Computed values

With PET-OMat-S (machine-learned potential), we obtain for Al2BP3 (#119) (uniaxial [100] strain of +0.5%) an orientation-averaged phonon thermal conductivity at 300 K of 44.48 W/m·K, a κL perpendicular to c at 300 K of 48.61 W/m·K and a Tr(κL)/3 at 300 K with zero isotopic mass variance of 44.83 W/m·K.

With r2SCAN, we obtain for WC-type HfS a mean density of states in a window of roughly ±0.2 eV centred on EF of 0.059 states/eV per atom.